Simulation summary

1. decomposition step of surface-bound cyclic CCH2CH2CHCCH2CH2CH to cyclic CCH2CH2CHCCHCH2CH plus adsorbed H on Ir(111): harmonic transition-state theory on rev-vdW-DF2 (remark: this method missed its lab check on barriers) base-10 logarithm of the forward reaction rate constant in s⁻¹ at 200 °C 10.5, base-10 logarithm of the forward reaction rate constant in s⁻¹ at 300 °C 11.0, base-10 logarithm of the forward reaction rate constant in s⁻¹ at 400 °C 11.3, log10 of the site-normalized backward rate constant in s⁻¹ at unit coverages, 300 °C 6.6
2. Cl atom transfer from adsorbed AlH2Cl to the Al-terminated θ-CuAl2(001) surface, leaving AlH2*: optB88-vdW//rev-vdW-DF2 (remark: this method puts whole depositions too far uphill) reaction energy for separately adsorbed reactants and products -0.03 eV
3. aqueous deprotonation with ligand loss [Cu(C6H5O2)(H2O)3]⁺ → [Cu(C6H4O2)(H2O)2] + H2O + H⁺, ligand, in any protonation state: catecholate: PBE0-D3(BJ)/SMD//B3LYP-D4 with no outer waters and a literature proton hydration energy (remark: the same calculation in ωB97M-V/SMD missed its lab check; the method's mean absolute error on like measurements is 4.1 log units; a ligand is largely a radical, so the oxidation state is only formal) negative base-10 logarithm of the acid dissociation constant at 25 °C 6.4
4. amorphous InGaZnO4, O atom (bonded to 2 In and 1 Ga at 1.86 to 2.19 Å), defect-free, quenched sample 7: LAK on r2SCAN geometries (remark: such values missed their lab check; a learned potential made the glass) ¹⁷O quadrupolar coupling constant C_Q 4.40 MHz
5. amorphous In-Ga-Zn oxide (In:Ga:Zn = 2:1:3), Ga atom (neighbours O at 1.82, 1.86, 1.87 and 1.88 Å; nearest metal Ga at 2.74 Å), defect-free, quenched sample 1: HSE06 ΔSCF on r2SCAN geometries (remark: not checked against measurements; a learned potential made the glass) ΔBE(Ga 2p) relative to the Ga mean in the defect-free film 0.09 eV
6. cleavage of the CI2–Cl bond in gas-phase CClI2: PBE0-D3(BJ)//ωB97X-D3(BJ) (remark: not checked against measurements) BDE(0 K) 3.29 eV
7. NH2/H-terminated Si(100)-(2×1) (one of each per dimer, all NH2 on the same side of the dimer row), band of the symmetric Si-C stretch of CH3 bonded to Si (mixed with the bend of NH bonded to two Si; one mode per cell) at the reacting site after the step N-H* + SiMe3(NMe2) → N-SiMe3* + HNMe2, supercell cross-section 1.2 nm²: rev-vdW-DF2 (remark: not checked against measurements; the product may have lower forms) out-of-plane IR intensity per cell 0.2 km/mol
8. one He atom on unsupported pristine monolayer TaS2 in the 1H phase: RPBE-D3(0) on rev-vdW-DF2 geometries (remark: r2SCAN+rVV10 missed its lab check on the few such cases measured; partly strain, at rev-vdW-DF2's lattice constant) energy of the penetration transition state with respect to the free gas 3.44 eV, permeation barrier from the physisorbed state 3.47 eV, maximum energy along the penetration path relative to the in-pore well 0.85 eV
9. an extra Bi atom in amorphous Al2O3, charge -1, mean over cells' lowest sites: DFT (r2SCAN) (remark: a learned potential made the glass) Bader partial charge of bismuth -0.59 e, M_tot 0 μ_B
10. Al_Si at the CoSi2(111)/β-Si3N4(0001) coincidence interface (Si-terminated CoSi2), solute replacing the most compressed Si atom, one per 0.49 nm², 4:1 surface-cell coincidence, 0° rotation, strain on Si3N4 -1.2% and -1.2%: DFT (r2SCAN) (remark: not checked against measurements; an idealized interface, with no sites tried inside the Si3N4) impurity segregation energy with respect to a substitutional lattice site in bulk CoSi2 (negative if bound) -0.04 eV
11. gas-phase dissociation Ta(NMe2)4 → Ta(NMe2)3 + NMe2: B2GP-PLYP-D3(BJ)//ωB97X-D3(BJ) (remark: not checked against measurements) BDE(0 K) 3.62 eV
12. amorphous In-Ga-Zn oxide (In:Ga:Zn = 2:2:1), In atom (neighbours O at 2.12, 2.15, 2.19, 2.20, 2.22 and 2.35 Å; nearest metal Zn at 2.92 Å), defect-free, quenched sample 3: DFT (r2SCAN) (remark: not checked against measurements; a learned potential made the glass) In 1s binding energy shift without final-state effects, relative to the In average in the defect-free film -0.28 eV
13. cleavage of bromine from surface-bound SiBrCl3, with SiCl3 and Br both staying adsorbed, on tetragonal WSi2(112) terminated by silicon: RPBE//rev-vdW-DF2 TS energy vs. gas-phase reactant 0.87 eV
14. freestanding (111)-oriented film of cubic HfO2 (P-43m, 5 cation layers thick), at -1.5% biaxial strain, bare, held to its symmetry: r2SCAN+rVV10 (remark: not checked against measurements; keeps its phase only while its symmetry is held) effective coordination number CN_eff for cation plane 1, starting from the surface with positive polarization charge 6.7, effective coordination number CN_eff for cation plane 2, starting from the surface with positive polarization charge 7.5, effective coordination number CN_eff for cation plane 3, starting from the surface with positive polarization charge 7.4, effective coordination number CN_eff for cation plane 4, starting from the surface with positive polarization charge 7.5, effective coordination number CN_eff for cation plane 5, starting from the surface with positive polarization charge 6.7
15. bare MgO (100) substrate, intact adsorbed AlMe2Cl, adsorbed at an areal density of 0.71/nm²: r2SCAN on r2SCAN+rVV10 geometries change in vacuum level on adsorption (after minus before) 0.68 eV
16. two-atom system of uncharged Na and Te in free space, most stable electronic state found, plus sign indicates excess positive charge on the Te side: scalar-relativistic r2SCAN (remark: the basis may hold a barely bound electron too tightly) dipole moment function μ(R) at R = 0.2 Å -1.96 D, dipole moment function μ(R) at R = 0.4 Å 0.74 D
17. amorphous SiO2 with 4.1 F/nm², ligand transfer F* + SiHCl(CH3)2 → Cl* + SiHF(CH3)2, which hands Cl to a top Si atom (originally bonded to 3 O and 1 F), 1.45 nm^2 surface supercell: r2SCAN+rVV10 (remark: one patch of a glass that a learned potential made) r(Cl-Si) at the TS, bond formed 2.17 angstrom, r(Si-F) at the TS, bond formed 2.00 angstrom, r(Si-Cl) at the TS, bond broken 2.44 angstrom, r(F-Si) at the TS, bond broken 1.83 angstrom, lower limit of the imaginary vibrational frequency at the transition state 162 cm⁻¹
18. clean Mo(110) surface, reaction Mo(NMe2)4 → Mo(NMe2)3* + NMe2* (Mo(NMe2)4 = tetrakis(dimethylamido)molybdenum) at a full inhibitor layer of butanethiol (bound by BuSH → C4H9S* + ½ H2; 5.9 per nm²), less one molecule per cell,, surface cell area 1.54 nm², p = 10 Pa: transition-state theory on r2SCAN+rVV10 (remark: not checked against measurements; from a constrained structure, not a true saddle; its electronic state is in doubt; with estimated vibrations) base-10 logarithm of the Arrhenius A factor for reaction from the adsorbed precursor state in s⁻¹ at 250 °C 9.4, log10(k/s⁻¹) from the adsorbed state at 250 °C -48.8
19. gas-phase dissociation MgCl(OtBu)⁻ → MgCl + OtBu⁻: ωB97M-V//ωB97X-D3(BJ) (remark: not checked against measurements) dissociation energy at 0 K 3.03 eV
20. gas-phase dissociative ionization e⁻ + GaH2(OiPr) → GaH2 + OiPr⁺ (rearranged) + 2 e⁻: r2SCAN-D4//ωB97X-D3(BJ) (remark: not checked against measurements) thermochemical threshold at 0 K 9.57 eV
21. δ-Ni2Al3 (space group P-3m1): RPBE (remark: not checked against measurements) squared Drude plasma frequency (ħω_p)² along a 30.9 eV², squared Drude plasma frequency (ħω_p)² along c 19.4 eV²
22. a-InGaZnO (In:Ga:Zn = 1:1:2), O atom (neighbours Zn at 2.00 Å (which has 4 O), In at 2.17 Å (5 O), In at 2.27 Å (5 O), In at 2.28 Å (5 O); 2.82 Å from the defect) at an O vacancy (charge +2; the missing O was bonded to 1 In, 1 Ga and 2 Zn; nearest metals Zn at 1.8 Å, In at 2.3 Å, Zn at 2.5 Å, Zn at 3.0 Å and Ga at 3.1 Å): r2SCAN with a full core hole (remark: such values missed their lab check; a learned potential made the glass; includes a lasting rearrangement of the glass) oxygen K-edge absorption threshold shift ΔE relative to the same atom in the absence of the defect -0.01 eV, shift in the center of gravity of the O K-edge absorption relative to the same atom without the defect 0.00 eV
23. gas-phase fragmentation of precursor ion PtBr(CO)⁺ to product ion PtBr⁺ and neutral CO: ωB97M-V//ωB97X-D3(BJ) (remark: not checked against measurements) dissociation energy at 0 K 2.03 eV
24. reaction of adsorbed MoF6 with adsorbed Si to form adsorbed MoF5 and adsorbed SiF on the Si-terminated (110) facet of Mo5Si3: RPBE//rev-vdW-DF2 (remark: this method puts whole depositions too far uphill) reaction energy for separately adsorbed reactants and products -1.30 eV